Simulation summary

crystal & symmetry & theory & remark & surface energy per unit area [J/m²] \\
\hline
(111)-oriented K2 S2 Te1 Ti1 surface & Cmcm & r²SCAN+rVV10 & - & 0.34 \\
AlY$_{3}$O$_{6}$(110) slab & Pnnm & r2SCAN & may be polar & 1.95 \\